DFT results

We ran BEEF-vdW on InBrI2 in Cm and found that its formation energy is -0.82 eV atom⁻¹.
When Ba₂ZnAgN in P4/mmm is calculated with SevenNet-0 (machine-learned potential), the lowest ω_opt(Γ) (< 0 if imaginary) is 21.92 1/cm.